[DFT-PBEsol] TiAuAl (F4̄3m): B_0 = 130 GPa
[DFT (r2SCAN)] Mg₂LaAs₂ (P3̄m1): B_0 = 67 GPa
[DFT-PBEsol] LaTiPt₂Al (I4̄m2): B_0 = 132 GPa
[DFT-PBEsol] CsAgMgTe₂ (I4̄m2): B_0 = 23 GPa
[PET-OMAD-S (machine-learned potential)] Sr3AsCl3 (Pm-3m): B_0 = 37 GPa
[SevenNet-0 (machine-learned potential)] MgCd₅S₄Se₂ (Cm): B_0 = 48 GPa
[DFT-PBEsol] AuBS₂ (P2₁): B_0 = 66 GPa
[HSE12s] Mg₂PtPd (P4/mmm): B_0 = 115 GPa